{"formula": "Ba3SiO5", "sg": "I4/mcm", "xc": "r²SCAN+D3(BJ)", "formation enthalpy [eV/atom]": -3.2}
{"formula": "intermetallic CdZnGa₆", "sg": "P4/mmm", "xc": "r²SCAN+D3(BJ)", "remark": "doubtful: it includes the strain energy of another functional's geometry", "formation enthalpy [eV/atom]": 0.1}
{"formula": "palladium mercury sulfide PdHgS₂", "sg": "P3m1", "xc": "WC", "remark": "doubtful: it includes the strain energy of another functional's geometry", "formation enthalpy [eV/atom]": -0.2}
{"formula": "intermetallic IrRuCu₂Al₄", "sg": "P3m1", "xc": "PET-OMat-S (machine-learned potential)", "formation enthalpy [eV/atom]": -0.4}
{"formula": "Cd₄AsP₇", "sg": "P2", "xc": "PET-OMAD-S (machine-learned potential)", "formation enthalpy [eV/atom]": -0.1}
{"formula": "intermetallic TiTaRe₂Mo₄", "sg": "R3̄m", "xc": "rVV10", "remark": "doubtful: it includes the strain energy of another functional's geometry", "formation enthalpy [eV/atom]": -0.2}
{"formula": "GeSeSO₈", "sg": "Cm", "xc": "r²SCAN+rVV10", "formation enthalpy [eV/atom]": -1.1}
{"formula": "intermetallic MgZrCo₄", "sg": "F4̄3m", "xc": "r²SCAN+rVV10", "formation enthalpy [eV/atom]": -0.2}
{"formula": "titanium niobium carbide Ti₂Nb₄C₃", "sg": "P3̄m1", "xc": "PET-OMAD-S (machine-learned potential)", "formation enthalpy [eV/atom]": -0.6}
{"formula": "Sr3Fe2O5", "sg": "Immm", "xc": "DFT-r2SCAN", "formation enthalpy [eV/atom]": -2.4}
{"formula": "CsVOBrCl3", "sg": "P1", "xc": "DFT-HSE06", "formation enthalpy [eV/atom]": -1.7}
{"formula": "ZrMoAl6", "sg": "P4/mmm", "xc": "DFT-HSE06", "formation enthalpy [eV/atom]": -0.4}
{"formula": "ScTaN₂O", "sg": "Ima2", "xc": "DFT-r2SCAN", "formation enthalpy [eV/atom]": -2.1}
{"formula": "Rb₃K₃OS₂", "sg": "Fmm2", "xc": "SevenNet-0 (machine-learned potential)", "formation enthalpy [eV/atom]": -0.9}
{"formula": "ScW2B4", "sg": "Immm", "xc": "DFT-PBEsol", "formation enthalpy [eV/atom]": -0.7}
{"formula": "BaSrZnGa", "sg": "R3m", "xc": "PET-OMat-S (machine-learned potential)", "formation enthalpy [eV/atom]": -0.3}